Calculated properties

At the GGA-PBEsol level, Pd₆Se (R3̄m) (uniaxial strain ∥ [11̄00]: +2%, transverse dimensions constant) shows an energy relative to the unstrained structure of 4.004 meV/atom and a stress along the uniaxial loading direction (positive for tension) of 4.652 GPa.

According to r²SCAN, BiGaIn₆ (P4/mmm) (ε_biax = +3% in the (100) plane) (remark: doubtful) has an energy relative to the unstrained structure of 4.489 meV/atom.